Calculated properties

* thermal ALD of ScSi on Sc/Si-terminated ScSi(010) (axes c < a < b) from ScCp3, then Si2Cl6, then H2, doses: 10 Pa for 2 s then 100 Pa for 10 s then 100 Pa for 10 s, with 5 s purges: a mean-field microkinetic model on rev-vdW-DF2 (worse than guessing on published processes) (remark: this model missed its lab check; the model has no silicide that is richer in Si; the precursor already loosens a ligand as it lands; the model has no sink for the precursor's carbon, so any that stays limits growth; some by-products' volatility is assumed; no growth of ScSi, with solid ScCl3 favoured; that may be false, as this functional puts deposition too far uphill) net Sc growth per cycle (100 °C) 0.00 atoms/nm²